Simulation summary

## Cs2 Pb1 S4 Th1 (P2/m)
r2SCAN results
formation energy: -1.66 eV per atom

## Rb2PbSe2O8 (R-3m), on the lattice of K2PbSe2O8
PBEsol results
remark: without LO-TO splitting
highest zone-center phonon frequency: 894 cm⁻¹